{"compound": "CaGeSiO5", "space_group": "C2/c", "method": "a calculation of effective masses (r²SCAN on HSE06's structure, without spin-orbit coupling)", "average hole effective mass [mₑ]": 3.10, "electron density-of-states effective mass [mₑ]": 0.47, "smallest principal value of the conduction-band effective mass tensor [mₑ]": 0.43, "largest principal value of the conduction-band effective mass tensor [mₑ]": 0.54, "energy separation to the next conduction band at the CBM [eV]": 2.57, "density of states effective mass of holes m_dh [mₑ]": 8.06}